Simulation summary

With LAK on r2SCAN geometries, we obtain for a Ga atom (bonded to 4 O; 3.68 Å from the defect) at interstitial H (charge -1; as H on metal; nearest metals Ga at 1.6 Å, Zn at 2.4 Å, Ga at 2.8 Å, Zn at 2.9 Å and Ga at 3.0 Å) in amorphous indium gallium zinc oxide with an atomic ratio of In:Ga:Zn = 1:4:1 (remark: such values missed their lab check; a learned potential made the glass; usually not the lowest form at this charge) a C_Q (e²qQ/h) of ⁷¹Ga of 12.4 MHz.
Calculations on an O atom (neighbours Ga at 1.82 Å (which has 4 O), Ga at 1.87 Å (4 O), Ga at 2.06 Å (5 O)) in a-Ga-Zn-O (cation ratio Ga:Zn = 5:1) (no defects, quench #3) with r2SCAN ΔSCF (remark: not checked against measurements; a learned potential made the glass) yield an E_B(O 1s) − ⟨E_B(O 1s, defect-free film)⟩ of 0.35 eV.
With LAK on r2SCAN geometries, we obtain for an O atom (bonded to 4 In at 2.12 to 2.28 Å) in amorphous In-Ga-Zn oxide (In:Ga:Zn = 5:1:3) (defect-free, quenched sample 6) (remark: such values missed their lab check; a learned potential made the glass) a ¹⁷O C_Q of 1.92 MHz.
Calculations on wurtzite AlN co-doped with Ca (8.33% of cation sites) and Hf (8.33% of cation sites) (ε = 0% (biaxial), (0001) film, Al40Ca4Hf4N48 SQS supercell, collective wurtzite-to-wurtzite inversion via the layered-hexagonal geometry) with r2SCAN+rVV10 yield an average volume per cation in the transition-state structure of 20.17 Å3, a c/a at the transition state of 1.418 and a calculated bandgap energy (at the transition state) of 2.20 eV.
Calculations on a 5-atom Co cluster on the β-Si3N4(10-10) surface terminated by 4.5 NH2 and 4.5 NH per nm² (lowest-energy structure found, unreacted with the surface) with PBEsol (remark: the same calculation in r2SCAN+rVV10 missed its lab check; may include a change of the surface itself; an atom lies within the surface; rests on an intact structure that is metastable against reacting with the surface) yield a dissociation energy for loss of one atom as an isolated adatom of 3.16 eV.
Calculations on a C₃≡Si• centre near the nitrided SiO2/4H-SiC interfaces on the polar faces (0.7 Å into the 4H-SiC from interface 1, the Si face, (0001), of 4H-SiC against nitrided SiO2, total charge 0, reaction: Si• + NH3 → Si-NH2 + H) with RPBE (remark: one path at one site in one model; the bonds that change differ from those named; not checked against measurements) yield a saddle-point energy relative to the neutral dangling bond and NH3 at infinite separation of 1.44 eV and an energy of the final state with respect to the neutral dangling bond plus free NH3 of 1.41 eV.
With r2SCAN, we obtain for the oxygen interstitial (O_i) in the vicinity of the bixbyite In2O3(001)–amorphous Al2O3 interface (7.5 Å into the bixbyite In2O3 from interface 1, bonded to 1 In + 2 O at charge +2, bonded to 4 In at charge -2) (remark: one site in one model; a metastable level in HSE06; the defect moves or rebonds away from this site; its depth differs with its charge; the same calculation in HSE06 missed its lab check) a (-1/-2) charge-transition level measured from the valence-band top of bixbyite In2O3 of 1.37 eV.
Calculations on a Hf atom (bonded to 6 O at 1.94 to 2.70 Å; 2.3 Å from the defect's centre; 1.4 Å into the amorphous HfO2 from the SiO2/HfO2 interface nearest the channel's upper face) at an O vacancy (charge +2; 0.6 Å into the amorphous SiO2 from the SiO2/HfO2 interface nearest the channel's upper face) in a stack of HfO2/SiO2 gate stack on Si(110) with r2SCAN ΔSCF on HSE06 geometries (remark: atoms' shifts narrowly missed their lab check; one small model of the interface; includes a wider rearrangement of the stack; without the defect, a final state kept from drawing electrons into an empty level; a final state kept from drawing electrons into an empty level; the frozen core made Hf's shifts 21% too large in test molecules) yield a Hf 4f core-level shift (CLS) referenced to the same atom in the defect-free cell of 0.63 eV.
Calculations on diffusion of the pair of substitutional Cu and a vacancy on Ru sites along the Σ3 (111)[1-10] symmetric tilt grain boundary in CsCl-type RuAl with RPBE (remark: not checked against measurements) yield a point-defect segregation energy from bulk RuAl (negative if exothermic) of -0.81 eV.
With r2SCAN molecular dynamics, we obtain for one impact of a neutral 25 eV Ar atom on bare Mo(110) (incident along the normal, aimed at a point 0.1 Å from the highest Mo atom, on a line that passes 0.10 Å from Mo at the top and 1.47 Å from Mo 2.1 Å below the top, slab at 0 K, depths below the host's highest atom, negative above it) (remark: one trajectory, not a mean) a projectile kinetic energy at 41.7 fs of 5.70 eV, a projectile kinetic energy at 53.7 fs of 6.43 eV, a projectile kinetic energy at 65.3 fs of 6.58 eV and a projectile kinetic energy at 76.8 fs of 6.60 eV.
Calculations on the O_P–V_Ga center in zinc-blende gallium monophosphide in F-43m, no. 216 (charge 0, spin 1, about C3v symmetry, nucleus: P with 3 Ga at 2.34 to 2.36 Å, with the most spin, mean of 3 alike) with PBEsol on HSE06 geometries (remark: the isotropic part lacks core polarization; in a test radical the isotropic part was over 25% off the all-electron value) yield a ³¹P Fermi contact hyperfine constant of 197 MHz and an axial hyperfine parameter b of phosphorus-31 (with A∥ = a + 2b) of 58.7 MHz.
With harmonic transition-state theory on r2SCAN+rVV10//rev-vdW-DF2, we obtain for the reaction TaCp(NH)(CO)2* → TaCp(CO)2* + NH* on N-terminated ε-TaN(10-11) (remark: the same calculation in rev-vdW-DF2 missed its lab check on barriers; the barrier may be far too high, as the path may not begin at the reactant's lowest pose; only an estimate, as no saddle converged) a log10 of the forward rate coefficient in s⁻¹ at 200 °C of 5.6, a log10 of the forward rate coefficient in s⁻¹ at 300 °C of 6.9 and a log10 of the forward rate coefficient in s⁻¹ at 400 °C of 7.8.
Calculations on a single Mo adatom at a close-packed step of V(110) with r2SCAN+rVV10 (remark: this method missed its lab check on barriers; the adatom is metastable, as it's lower once it enters or rearranges the surface; the program warned about an electronic state) yield a diffusion barrier for hopping along the lower step edge of 0.247 eV.
Calculations on the reaction Rh(CH2CHCHCH2)(Cp)* + O* → Rh(cyclo[CCHCHCHCH])(CH2CHCHCH2)* + OH* on Rh(100) with harmonic transition-state theory on r2SCAN+rVV10//rev-vdW-DF2 (remark: the same calculation in rev-vdW-DF2 missed its lab check on barriers; an adsorbate's ring lies on the surface, and has nearly left its metal; a lower path, on which other bonds change too, may exist) yield a base-10 logarithm of the per-site forward rate constant in s⁻¹ at 200 °C and unit coverages of -5.6, a base-10 logarithm of the per-site forward rate constant in s⁻¹ at 300 °C and unit coverages of -2.5, a base-10 logarithm of the per-site forward rate constant in s⁻¹ at 400 °C and unit coverages of -0.3 and a log10 of the site-normalized backward rate constant in s⁻¹ at unit coverages, 300 °C of -7.7.
Calculations on near-interface O vacancy in SiO2/GaN(1-100) (within non-crystalline SiO2, 0.7 Å from interface no. 1) with r2SCAN (remark: one site in one model; one charge is only metastable; the same calculation in HSE06 missed its lab check) yield a +2/+1 CTL relative to the GaN VBM of -0.25 eV.
Calculations on Hf on Ge's site next to Hf on Ge's site in alpha-quartz GeO2 in P3121 (charge +1, spin 1/2, about C1 symmetry, nucleus: Ge with 4 O at 1.73 to 1.74 Å, 3.36 Å from the atom with the most spin) with HSE06 (remark: a lower, rearranged state exists; the isotropic part lacks core polarization) yield a ⁷³Ge isotropic HF parameter a of 0.65 MHz and a uniaxial part (A∥ − A_iso)/2 of the Ge-73 hyperfine tensor of -0.07 MHz.
Calculations on a C atom (bonded to 3 H and Si; C-Si 1.85 Å) of intact adsorbed SiMe2(NMe2)2 on amorphous Al2O3 with 7.2 F per nm² (coverage 0.90 per nm²) with r2SCAN on r2SCAN+rVV10 geometries (remark: one small patch, and a learned potential made the glass; the surface is metastable, as it has a lower form) yield a Bader effective charge of carbon in the ground state of -0.82 e, a Bader charge on core-ionised C, counting the hole's positive charge of -1.42 e and a screening electrons gained by the adsorbate with the core hole (Bader count, which overstates charge transfer) of 0.07.
With r2SCAN+rVV10, we obtain for the reaction Si-O + NH3 → Si-NH2 + H-O of one molecule with one Si-O bond in low-density amorphous SiO2 (transition state of the reaction at one 1.63 Å bond chosen for a low-energy saddle point, where the Si under attack has 4 O neighbours and the leaving O has 2 Si, its other bond lying at 125° to this one) (remark: the glass is a bond-switching model) a Bader charge on Si at the site of attack of 3.21 e, a net Bader charge on the departing O of -1.54 e, a Bader charge on the N atom of the molecule of -1.52 e and a QTAIM charge of the transferred H atom of 0.59 e.
With transition-state theory with Eckart tunneling on r2SCAN-D4//ωB97X-D3(BJ), we obtain for the gas-phase protolysis Cu(P(CH3)3)Cp + N2H4 → Cu(P(CH3)3)(NH2NH) + CpH (remark: the same calculation in ωB97M-V missed its lab check on rates) a log10(k_∞/cm³ molecule⁻¹ s⁻¹) at 100 °C of -25.9, a log10(k_∞/cm³ molecule⁻¹ s⁻¹) at 200 °C of -23.5, a log10(k_∞/cm³ molecule⁻¹ s⁻¹) at 300 °C of -22.0 and a log10(k_∞/cm³ molecule⁻¹ s⁻¹) at 400 °C of -20.8.
With HSE06, we obtain for Fe on Ga's site next to Si on Ga's site in β-Ga2O3 in C2/m (in its lowest form at each charge) (remark: the pair may not be bound; the supercell may bias an open shell's anisotropy; its two charges lie on unlike sites or axes; not checked against measurements) a (+2/+1) charge transition level above the VBM at -1.5% hydrostatic volume change of 0.440 eV, a (+2/+1) charge transition level above the VBM at +1.5% hydrostatic volume change of 0.360 eV, an ε(+2/+1) − E_VBM at -2% biaxial (001) strain of 0.513 eV, an ε(+2/+1) − E_VBM at +2% biaxial (001) strain of 0.206 eV, a thermodynamic transition level ε(+2/+1) relative to the valence band maximum, uniaxial stress along [100] giving -1% strain of 0.439 eV and a thermodynamic transition level ε(+2/+1) relative to the valence band maximum, uniaxial stress along [100] giving +1% strain of 0.360 eV.
With r2SCAN-D4/SMD//B3LYP-D4 with no outer waters, we obtain for the aqueous conversion of [Ge(H2PO4)2(OH)3]⁻ (trigonal bipyramidal, singlet, ligand bound by 2 phosphoryl O, protonated at phosphoryl O ×4) to [Ge(HPO4)(H2PO4)(OH)2(H2O)]⁻ (trigonal bipyramidal, singlet, ligand bound by 2 phosphoryl O, protonated at phosphoryl O ×3) (balanced by liquid water; ligand, in any protonation state: phosphate) (remark: not checked against measurements) a ΔG°(25 °C) of 0.1 kJ/mol.
With r2SCAN-D4/SMD//B3LYP-D4 with no outer waters, we obtain for the displacement of 3 H2O from [Ba(H2O)9]²⁺(aq) by C6H4O2²⁻(aq) to form [Ba(C6H4O2)(H2O)6](aq) (ligand, in any protonation state: catecholate) (remark: the same calculation in ωB97M-V/SMD missed its lab check; the method's mean absolute error on like measurements is 10.1 log units) a common logarithm of the equilibrium binding constant at 25 °C of 12.3.
Calculations on HfI3/HfN(100) with mixed Hf/N termination with optB88-vdW//rev-vdW-DF2 (remark: the same calculation in rev-vdW-DF2 missed its lab check) yield an adsorption energy E_ads (negative = bound) of -4.72 eV and an E_form (ref. Hf(s), HI(g), H2(g)) of -7.01 eV.
Calculations on an In atom (bonded to 5 O at 2.08 to 2.34 Å) in amorphous In-Zn oxide (In:Zn = 5:1) (defect-free, quenched sample 6) with r2SCAN with semicore states (remark: such values missed their lab check, which had only other elements; a learned potential made the glass) yield a nuclear quadrupole interaction constant C_Q(¹¹⁵In) of 164 MHz.